orthorhombic perovskite BaTiO$_3$, lutetium incorporated on the barium sublattice (Lu$_{\mathrm{Ba}}$), 25% Lu by vdW-DF-C09 (remark: doubtful) → net spin moment of the cell 0.005 μB, largest spin moment on one atom 0.001 μB
monoclinic SnGeS$_2$Se$_2$ (P2$_1$/m, monoclinic), gallium incorporated on the tin sublattice (Ga$_{\mathrm{Sn}}$), 1 in 4 by r2SCAN+rVV10 (remark: doubtful: the moment doesn't fit the electron count, so bands are partly filled on this k-mesh) → net spin moment of the cell 0.778 μB, largest spin moment on one atom 0.177 μB
hexagonal CaMgCu (P-62m, hexagonal) by vdW-DF3-opt1 → calculated band gap 0.00 eV
cubic Co$_4$B$_6$O$_{13}$ (I-43m, cubic), bismuth incorporated on the cobalt sublattice (Bi$_{\mathrm{Co}}$), 1 in 8 by r2SCAN (remark: not the ground state) → lattice constant a 7.504 Å, mean distance from the doped site to its 4 nearest neighbours 2.317 Å, change in volume per atom 1.508 %
monoclinic TiVN (P2$_1$/c, monoclinic), (100) slab, 10.0 Å film by r2SCAN → work function 3.19 eV
orthorhombic Mg$_8$Ru$_4$AlIn$_3$ (Imm2, orthorhombic) by r2SCAN → density 5.341 g/cm³, mean distance to the nearest neighbour 2.675 Å, lattice constant a 4.523 Å, lattice constant b 16.82 Å, lattice constant c 7.928 Å, mean distance from In to its 3 nearest neighbours 2.655 Å
orthorhombic CrAlSe$_3$ (Cmc2$_1$, orthorhombic), ultrathin sheet, 2 layers by rVV10 → largest spin moment on one atom 2.940 μB
triclinic YRuAl$_{11}$ (P-1, triclinic), neutral vacant aluminum site (Va$_{\mathrm{Al}}$) (next to 10 Al), 26-atom cell by r2SCAN → density of states within about 0.4 eV of the Fermi level 0.346 states/eV per atom
monoclinic TaW$_3$Se$_5$Te$_3$ (Pm, monoclinic), neutral tantalum on the tungsten site (Ta$_{\mathrm{W}}$) (next to 3 Se and 3 Te), 24-atom cell by BEEF-vdW → density of states within about 0.4 eV of the Fermi level 0.387 states/eV per atom
monoclinic HfTiGe$_2$O$_8$ (Pm, monoclinic), nitrogen incorporated on the oxygen sublattice (N$_{\mathrm{O}}$) (site 7 of 8), 1 in 32 by HSE06 → lattice constant a 4.553 Å, lattice constant b 2.987 Å, lattice constant c 9.171 Å, mean distance from the doped site to its 3 nearest neighbours 2.029 Å, change in volume per atom 0.583 %
hexagonal CuNi₃CaB (#191) by MS-B86bl → density of states within about 0.4 eV of the Fermi level 0.376 states/eV per atom
hexagonal MgPbSSe (P-6m2, hexagonal), tellurium incorporated on the sulfur sublattice (Te$_{\mathrm{S}}$) (next to 6 Mg), 1 in 8 by LDA (remark: doubtful: it includes the strain energy of another functional's geometry) → substitution energy 1.24 eV
Ca2RuZn6 (P-3m1) by HISS → calculated band gap 0.00 eV
monoclinic Hf$_2$Ta$_3$Si$_4$ (P2$_1$/c, monoclinic), (010) slab, 10.2 Å film by v2-sregTM → work function 3.79 eV
Pt3NiCu4 (Amm2) by r2SCAN → lattice constant a 2.686 Å, lattice constant b 7.333 Å, lattice constant c 10.55 Å
orthorhombic ZrGe$_2$Si$_3$N$_8$ (Imm2, orthorhombic), neutral vacant nitrogen site (Va$_{\mathrm{N}}$) (next to 1 Ge, 2 Si and 1 Zr), 28-atom cell by r2SCAN → calculated widest gap near the Fermi level 0.799 eV, calculated gap between filled and empty levels 0.000 eV
vacancy-ordered double perovskite Rb2ZrCl6 (Fm-3m), neutral Rb vacancy, 36-atom cell, from the pure elements by SevenNet-l3i5 (machine-learned potential) → formation energy 3.48 eV
tetragonal Nb$_2$Pd$_9$Sb (P4/mmm, tetragonal), neutral vacant palladium site (Va$_{\mathrm{Pd}}$) (site 2 of 4), 24-atom cell by MS-PBEl → density of states within about 0.4 eV of the Fermi level 0.685 states/eV per atom
orthorhombic ZnGaAlO$_4$ (Imma, orthorhombic) by MACE-MPA-0 (machine-learned potential) → formation energy -2.35 eV/atom
rhombohedral Ta$_2$V$_3$Ni (R-3m, rhombohedral) by r2SCAN-L → density of states within about 0.4 eV of the Fermi level 1.140 states/eV per atom
triclinic In$_2$Se$_5$ (P1, triclinic), sulfur incorporated on the selenium sublattice (S$_{\mathrm{Se}}$) (site 4 of 5), 1 in 20 by r2SCAN+D3(BJ) → lattice constant a 4.100 Å, lattice constant b 8.021 Å, lattice constant c 12.20 Å, mean distance from the doped site to its 2 nearest neighbours 2.330 Å, change in volume per atom -0.636 %
Nb5Mo4Co (P4/mmm) by PET-OMat-S (machine-learned potential) → volume 16.5 Å³/atom
Hf5Se6Te4 (Cm), sheet, 2 layers by r2SCAN+D3(BJ) → cleavage energy 0.33 J/m2
tetragonal Rh$_3$In (I4/mmm, tetragonal) by MS0 → density of states within about 0.2 eV of the Fermi level 0.703 states/eV per atom, mean Fermi velocity 2.388 10⁵ m/s